Simulation summary

r2SCAN+rVV10 gives AsTeI (R3m) a mass density of 5.66 g/cm³, an E_hull (compound itself excluded from the hull) of -28 meV per atom and an atomization energy per atom of 2.46 eV atom⁻¹.